Computed values

## (2×1)-reconstructed Si(100) carrying one F on every dimer atom, etch step (*Ge)2(*SiF)SiF + HF(g) → (*Ge)2SiF2 + *SiHF (HF breaking the Si-Si dimer bond; Ge in place of two of the site's Si neighbours), 1.18 nm² cell
transition-state theory on ωB97M-V//r²SCAN+rVV10 results
remark: r2SCAN+rVV10 missed its lab check on barriers
log10 of the rate of passing over the activation barrier in s⁻¹ per available site, gas reactant at 1 Torr, 25 °C: -18.3
log10 of the rate of passing over the activation barrier in s⁻¹ per available site, gas reactant at 1 Torr, 250 °C: -9.1
log10 of the rate of passing over the activation barrier in s⁻¹ per available site, gas reactant at 1 Torr, 600 °C: -4.1
log10 of the kinetic constant in s⁻¹ for the adsorbed molecule passing over the barrier at 25 °C: -13.4
log10 of the kinetic constant in s⁻¹ for the adsorbed molecule passing over the barrier at 250 °C: -2.3
log10 of the kinetic constant in s⁻¹ for the adsorbed molecule passing over the barrier at 600 °C: 3.6

## Si₀.₅Ge₀.₅(100)-(2×1):H (one H per dimer atom), etch step (*Ge)2(*GeH)SiH + HF(g) → (*Ge)(*GeH)SiHF + *GeH (HF breaking the Si-Ge back bond), at the Si that starts bonded to H at 1.49, Ge at 2.38, Ge at 2.39 and Ge at 2.45 Å, whose 2.39 Å bond breaks, 1.22 nm² cell
transition-state theory on r²SCAN+rVV10 results
remark: this method missed its lab check on barriers; one random arrangement of the alloy
log₁₀[r(1 Torr, 25 °C)/s⁻¹] for reaction from the gas phase (r per free site): -18.4
log₁₀[r(1 Torr, 250 °C)/s⁻¹] for reaction from the gas phase (r per free site): -9.1
log₁₀[r(1 Torr, 600 °C)/s⁻¹] for reaction from the gas phase (r per free site): -4.1
log base 10 of the per-second reaction rate constant of the adsorbed species at 25 °C: -13.3
log base 10 of the per-second reaction rate constant of the adsorbed species at 250 °C: -2.5

## (101)-oriented alpha-cristobalite SiO₂ with a silanol number of 4.9 OH/nm2 (all single silanols), reaction O-H* + SiMeCl3 → O-SiMeCl2* + HCl (first ligand exchange), 1.63 nm² cell
transition-state theory on HSE06-D3(BJ)//r²SCAN+rVV10 with a CCSD(T) cluster correction results
remark: r2SCAN+rVV10 missed its lab check on barriers
log10 of the pseudo-first-order rate constant (s⁻¹) for reaction of a free site with the gas at 1 Torr and 100 °C: -5.6
log10 of the pseudo-first-order rate constant (s⁻¹) for reaction of a free site with the gas at 1 Torr and 200 °C: -4.4
log10 of the pseudo-first-order rate constant (s⁻¹) for reaction of a free site with the gas at 1 Torr and 300 °C: -3.5
log10 of the pseudo-first-order rate constant (s⁻¹) for reaction of a free site with the gas at 1 Torr and 400 °C: -2.9
base-10 log of the elementary-step rate constant, in s⁻¹, from the adsorbed initial state at 100 °C: -1.2
base-10 log of the elementary-step rate constant, in s⁻¹, from the adsorbed initial state at 200 °C: 1.5